DFT results

AlBN2 (Pc), (010) slab, film 11.3 angstroms in thickness
functional: HSE06
calculated min. direct gap: 4.524 eV

CaMgS2 (Cmcm), (001) surface, 16.4 Å film
functional: r2SCAN
calculated min. direct gap: 3.666 eV

ThP2S6 (P42/m), (101) slab, film 11.3 angstroms in thickness
functional: HISS
calculated min. direct gap: 3.433 eV

AgSbSe (Pnma)
functional: HISS+SOC
calculated min. direct gap: 0.743 eV
hole effective mass (harmonic mean over directions): 0.162 m0

CsGaBiH (P3m1), (11-20) surface, 11.3 Å film
functional: r2SCAN
calculated min. direct gap: 1.454 eV

LaAuO (R-3m), (11-20) surface, 4.1 Å film
functional: HSE06
calculated min. direct gap: 1.758 eV

SrGaAlSe4 (P4/nbm), (100) surface, 7.7 Å film
functional: HSE06
calculated min. direct gap: 3.512 eV

CsCNSe (Pnma), (010) surface, 15.9 Å film
functional: WC
calculated min. direct gap: 3.998 eV